Relaxed structures from a DFT study of Zn in place of Ga at the 180° domain wall on (21-30) in wurtzite GaN

They can include metastable forms and reference structures, such as a clean host or a free molecule. Learned potentials proposed many of the starting structures, and made any amorphous part.

The defect with the wall at one place (Ga107N108Zn, charge -1), relaxed in r2SCAN+rVV10:
216
Lattice="10.3488 0 0 0 8.4054 0 -0.0001 2.9988 28.1843" pbc="T T T"
N 2.782 0.243 0.391
N 7.956 0.243 0.391
Ga 4.758 0.26 0.4
Ga 9.932 0.26 0.4
N 0.194 2.031 0.743
Ga 2.17 2.013 0.747
N 5.368 2.031 0.743
Ga 7.344 2.013 0.747
N 2.776 5.656 1.441
N 7.95 5.656 1.44
Ga 4.756 5.661 1.455
Ga 9.93 5.662 1.454
Ga 2.148 7.443 1.751
Ga 7.322 7.442 1.751
N 0.208 7.452 1.76
N 5.382 7.452 1.761
Ga 4.733 2.649 2.453
Ga 9.907 2.649 2.452
N 2.791 2.65 2.455
N 7.965 2.65 2.455
N 0.204 4.442 2.8
Ga 2.148 4.448 2.798
N 5.378 4.442 2.803
Ga 7.322 4.448 2.797
N 2.785 8.051 3.488
Ga 4.732 8.054 3.501
N 7.959 8.051 3.487
Ga 9.907 8.055 3.499
N 0.198 1.448 3.836
Ga 2.147 1.444 3.845
N 5.373 1.448 3.838
Ga 7.322 1.444 3.845
N 2.785 5.047 4.53
Ga 4.733 5.047 4.542
N 7.959 5.046 4.529
Ga 9.907 5.048 4.538
N 0.198 6.849 4.872
Ga 2.149 6.849 4.88
N 5.373 6.849 4.875
Ga 7.324 6.849 4.88
N 2.786 2.046 5.57
Ga 4.735 2.045 5.579
N 7.96 2.046 5.569
Ga 9.91 2.045 5.577
N 0.199 3.846 5.909
Ga 2.147 3.847 5.924
N 5.373 3.846 5.916
Ga 7.322 3.847 5.923
N 2.786 7.449 6.607
Ga 4.735 7.449 6.618
N 7.96 7.448 6.607
Ga 9.91 7.449 6.617
N 0.199 0.844 6.952
Ga 2.148 0.845 6.967
N 5.373 0.844 6.956
Ga 7.324 0.844 6.966
N 2.787 4.447 7.647
N 7.959 4.447 7.645
Ga 4.735 4.446 7.659
Ga 9.909 4.446 7.652
N 0.199 6.245 7.988
Ga 2.148 6.247 8.005
N 5.374 6.247 7.994
Ga 7.323 6.247 8.005
N 2.787 1.445 8.69
Ga 4.736 1.444 8.701
N 7.963 1.444 8.688
Ga 9.915 1.445 8.701
N 0.199 3.249 9.017
Ga 2.144 3.247 9.046
N 5.377 3.245 9.032
Ga 7.327 3.246 9.046
N 2.789 6.848 9.726
Ga 4.737 6.847 9.74
N 7.961 6.846 9.726
Ga 9.912 6.843 9.737
N 0.199 8.637 10.065
Ga 2.145 8.648 10.089
N 5.377 8.647 10.075
Ga 7.328 8.649 10.087
Ga 4.737 3.846 10.777
N 7.963 3.845 10.764
Ga 9.918 3.836 10.783
N 2.795 3.85 10.762
N 0.2 5.647 11.112
Ga 2.147 5.645 11.124
N 5.38 5.647 11.115
Ga 7.331 5.644 11.127
N 2.795 9.243 11.811
Ga 4.738 9.249 11.82
N 7.962 9.248 11.809
Ga 9.919 9.265 11.818
N 0.226 2.626 12.088
N 5.366 2.644 12.149
Ga 2.134 2.644 12.155
Ga 7.325 2.649 12.169
N 2.794 6.246 12.845
N 7.963 6.245 12.851
Ga 9.919 6.245 12.866
Ga 4.736 6.252 12.853
Ga 2.139 8.041 13.195
N 5.379 8.049 13.202
Ga 7.329 8.043 13.196
N 0.197 8.057 13.195
N 2.796 3.248 13.886
Ga 4.738 3.245 13.898
N 7.896 3.248 13.885
Zn 9.905 3.245 13.893
Ga 2.133 5.041 14.242
N 5.37 5.05 14.237
Ga 7.323 5.028 14.238
N 0.228 5.103 14.246
N 2.797 8.639 14.931
N 7.969 8.642 14.934
Ga 4.731 8.655 14.943
Ga 9.915 8.661 14.948
Ga 2.142 2.028 15.232
Ga 7.348 2.037 15.227
N 0.203 1.994 15.3
N 5.352 2.031 15.259
Ga 4.756 5.683 15.943
Ga 9.935 5.668 15.933
N 2.788 5.664 15.956
N 7.95 5.656 15.953
N 0.183 7.44 16.322
Ga 2.154 7.429 16.286
Ga 7.349 7.428 16.287
N 5.372 7.45 16.306
Ga 0.258 2.646 17.085
N 2.246 2.649 17.094
N 7.405 2.637 17.09
Ga 5.431 2.657 17.085
Ga 2.849 4.414 17.432
N 4.829 4.432 17.44
Ga 8.025 4.406 17.427
N 9.997 4.422 17.444
Ga 0.257 8.063 18.143
N 2.24 8.058 18.139
Ga 5.437 8.061 18.14
N 7.416 8.054 18.14
Ga 2.87 9.845 18.435
Ga 8.046 9.841 18.438
N 4.811 9.85 18.463
N 9.982 9.85 18.479
Ga 0.284 5.047 19.134
Ga 5.462 5.049 19.136
N 7.404 5.048 19.153
N 2.228 5.053 19.155
Ga 2.869 6.85 19.481
N 4.815 6.842 19.503
Ga 8.047 6.845 19.482
N 9.99 6.84 19.508
Ga 0.286 10.454 20.192
N 2.234 10.451 20.192
Ga 5.46 10.454 20.186
N 7.407 10.45 20.191
Ga 2.871 3.845 20.527
N 4.82 3.848 20.537
Ga 8.048 3.843 20.527
N 9.996 3.849 20.541
Ga 0.286 7.447 21.228
N 2.234 7.447 21.232
Ga 5.461 7.447 21.226
N 7.408 7.446 21.231
Ga 2.87 9.249 21.566
N 4.821 9.248 21.577
Ga 8.045 9.248 21.566
N 9.995 9.247 21.583
Ga 0.285 4.446 22.263
N 2.234 4.447 22.269
Ga 5.459 4.445 22.261
N 7.408 4.446 22.269
Ga 2.872 6.247 22.609
N 4.821 6.246 22.617
Ga 8.046 6.247 22.609
N 9.995 6.246 22.62
Ga 0.283 9.848 23.309
N 2.234 9.849 23.312
Ga 5.458 9.848 23.306
N 7.408 9.848 23.311
Ga 2.874 3.245 23.644
Ga 8.048 3.245 23.644
N 4.822 3.246 23.654
N 9.996 3.246 23.656
Ga 0.285 6.848 24.344
N 2.234 6.844 24.349
Ga 5.46 6.848 24.343
N 7.408 6.844 24.349
Ga 2.874 8.643 24.686
N 4.822 8.646 24.698
Ga 8.049 8.643 24.686
N 9.996 8.646 24.7
Ga 0.285 3.845 25.389
Ga 5.459 3.844 25.388
N 7.403 3.85 25.382
N 2.228 3.85 25.382
Ga 2.874 5.643 25.734
N 4.816 5.641 25.731
Ga 8.048 5.643 25.734
N 9.99 5.641 25.732
N 2.224 9.246 26.425
N 7.398 9.246 26.425
Ga 0.285 9.255 26.436
Ga 5.459 9.255 26.435
Ga 2.851 11.036 26.731
N 4.831 11.041 26.745
Ga 8.025 11.036 26.731
N 10.005 11.041 26.745
Ga 0.262 6.279 27.44
N 2.239 6.26 27.443
Ga 5.436 6.279 27.44
N 7.413 6.26 27.443
Ga 2.849 8.032 27.786
N 4.825 8.049 27.794
Ga 8.023 8.032 27.786
N 9.999 8.049 27.794

The defect with the wall at one place (Ga107N108Zn, charge -1), relaxed in r2SCAN+rVV10:
216
Lattice="10.3488 0 0 0 8.4054 0 -0.0001 2.9988 28.1843" pbc="T T T"
N 2.781 0.243 0.392
N 7.955 0.243 0.392
Ga 4.756 0.26 0.4
Ga 9.931 0.26 0.4
N 0.193 2.032 0.742
Ga 2.169 2.013 0.746
N 5.367 2.031 0.743
Ga 7.343 2.013 0.746
N 2.775 5.656 1.441
N 7.949 5.656 1.441
Ga 4.755 5.661 1.455
Ga 9.93 5.662 1.454
Ga 2.147 7.443 1.752
Ga 7.321 7.443 1.752
N 0.207 7.452 1.76
N 5.382 7.452 1.761
Ga 4.732 2.649 2.452
Ga 9.907 2.649 2.452
N 2.79 2.651 2.455
N 7.965 2.651 2.454
N 0.204 4.442 2.801
Ga 2.148 4.448 2.798
N 5.378 4.442 2.803
Ga 7.322 4.448 2.798
N 2.785 8.051 3.488
Ga 4.732 8.054 3.501
N 7.959 8.051 3.488
Ga 9.907 8.055 3.5
N 0.199 1.448 3.836
Ga 2.147 1.444 3.845
N 5.373 1.448 3.838
Ga 7.322 1.444 3.845
N 2.786 5.046 4.53
Ga 4.733 5.047 4.542
N 7.96 5.046 4.53
Ga 9.908 5.048 4.539
N 0.199 6.849 4.873
Ga 2.149 6.849 4.881
N 5.373 6.849 4.875
Ga 7.324 6.849 4.881
N 2.787 2.046 5.57
Ga 4.735 2.045 5.578
N 7.961 2.046 5.569
Ga 9.911 2.046 5.577
N 0.2 3.846 5.91
Ga 2.149 3.847 5.925
N 5.374 3.846 5.916
Ga 7.323 3.847 5.924
N 2.787 7.449 6.608
Ga 4.736 7.448 6.619
N 7.961 7.448 6.607
Ga 9.911 7.449 6.617
N 0.2 0.844 6.952
Ga 2.149 0.845 6.966
N 5.375 0.844 6.956
Ga 7.325 0.845 6.966
N 2.789 4.446 7.648
N 7.961 4.447 7.646
Ga 4.737 4.446 7.66
Ga 9.911 4.446 7.653
N 0.201 6.245 7.989
Ga 2.15 6.247 8.005
N 5.376 6.247 7.995
Ga 7.325 6.247 8.005
N 2.789 1.445 8.689
Ga 4.738 1.445 8.7
N 7.965 1.444 8.687
Ga 9.917 1.445 8.7
N 0.201 3.249 9.019
Ga 2.147 3.247 9.048
N 5.379 3.245 9.033
Ga 7.329 3.246 9.048
N 2.791 6.847 9.727
Ga 4.74 6.847 9.741
N 7.964 6.846 9.727
Ga 9.915 6.842 9.739
N 0.202 8.637 10.063
Ga 2.148 8.648 10.087
N 5.38 8.647 10.073
Ga 7.33 8.649 10.086
Ga 4.74 3.846 10.778
N 7.966 3.845 10.767
Ga 9.921 3.836 10.786
N 2.797 3.85 10.765
N 0.203 5.648 11.114
Ga 2.15 5.645 11.126
N 5.383 5.648 11.117
Ga 7.334 5.644 11.128
N 2.798 9.243 11.808
Ga 4.74 9.249 11.816
N 7.966 9.249 11.806
Ga 9.922 9.265 11.815
N 0.229 2.625 12.091
N 5.371 2.642 12.149
Ga 2.139 2.643 12.161
Ga 7.33 2.648 12.175
N 2.798 6.248 12.848
Ga 4.742 6.249 12.859
N 7.967 6.248 12.854
Ga 9.925 6.243 12.872
Ga 2.144 8.047 13.194
Ga 7.335 8.049 13.196
N 0.202 8.06 13.192
N 5.384 8.051 13.198
N 2.796 3.24 13.893
Ga 4.743 3.246 13.891
N 7.894 3.24 13.893
Zn 9.91 3.243 13.892
Ga 2.135 5.039 14.234
Ga 7.327 5.026 14.231
N 5.368 5.052 14.244
N 0.227 5.105 14.254
N 2.799 8.645 14.928
Ga 4.737 8.646 14.936
N 7.971 8.651 14.931
Ga 9.922 8.656 14.941
N 0.231 1.993 15.333
Ga 2.135 2.038 15.281
N 5.373 2.033 15.284
Ga 7.326 2.047 15.268
N 2.801 5.645 15.981
N 7.971 5.643 15.974
Ga 9.917 5.644 15.965
Ga 4.734 5.654 15.98
N 0.18 7.432 16.31
Ga 2.155 7.431 16.272
N 5.369 7.438 16.294
Ga 7.35 7.432 16.273
N 2.791 2.664 16.996
Ga 4.758 2.677 16.983
N 7.951 2.653 16.996
Ga 9.936 2.665 16.974
N 0.189 4.441 17.35
Ga 2.162 4.429 17.325
N 5.374 4.447 17.344
Ga 7.35 4.427 17.324
N 2.233 8.05 18.129
N 7.408 8.045 18.13
Ga 0.253 8.068 18.127
Ga 5.434 8.063 18.124
Ga 2.844 9.819 18.47
N 4.823 9.832 18.483
Ga 8.02 9.817 18.474
N 9.989 9.833 18.499
Ga 0.256 5.057 19.177
N 2.237 5.056 19.179
Ga 5.436 5.058 19.177
N 7.415 5.053 19.179
Ga 2.866 6.841 19.473
N 4.807 6.848 19.497
Ga 8.044 6.839 19.476
N 9.983 6.848 19.503
Ga 0.281 10.452 20.184
N 2.225 10.455 20.195
Ga 5.456 10.452 20.179
N 7.397 10.454 20.198
Ga 2.867 3.847 20.52
N 4.811 3.841 20.54
Ga 8.043 3.845 20.522
N 9.986 3.841 20.545
N 2.231 7.45 21.227
N 7.404 7.449 21.228
Ga 0.283 7.453 21.226
Ga 5.457 7.452 21.223
Ga 2.868 9.248 21.57
Ga 8.043 9.247 21.571
N 4.817 9.251 21.579
N 9.992 9.25 21.585
Ga 0.283 4.445 22.267
N 2.231 4.445 22.269
Ga 5.457 4.444 22.265
N 7.405 4.444 22.27
Ga 2.867 6.247 22.604
N 4.818 6.246 22.613
Ga 8.042 6.247 22.604
N 9.992 6.247 22.616
Ga 0.28 9.849 23.31
N 2.231 9.85 23.312
Ga 5.455 9.848 23.306
N 7.405 9.849 23.312
Ga 2.871 3.246 23.644
Ga 8.045 3.246 23.645
N 4.818 3.246 23.655
N 9.993 3.246 23.657
Ga 0.282 6.848 24.341
N 2.231 6.844 24.346
Ga 5.457 6.848 24.34
N 7.405 6.844 24.346
Ga 2.872 8.643 24.686
N 4.819 8.646 24.698
Ga 8.046 8.643 24.686
N 9.993 8.646 24.7
Ga 0.282 3.845 25.39
Ga 5.457 3.845 25.388
N 2.226 3.85 25.383
N 7.4 3.85 25.383
Ga 2.871 5.644 25.733
N 4.814 5.642 25.73
Ga 8.046 5.643 25.733
N 9.988 5.642 25.731
N 2.222 9.246 26.425
N 7.396 9.246 26.425
Ga 0.282 9.255 26.436
Ga 5.457 9.255 26.435
Ga 2.849 11.036 26.732
N 4.829 11.041 26.744
Ga 8.023 11.036 26.732
N 10.003 11.041 26.745
Ga 0.261 6.279 27.439
N 2.237 6.261 27.442
Ga 5.435 6.279 27.439
N 7.411 6.261 27.442
Ga 2.847 8.032 27.786
N 4.823 8.049 27.794
Ga 8.021 8.032 27.786
N 9.997 8.049 27.794
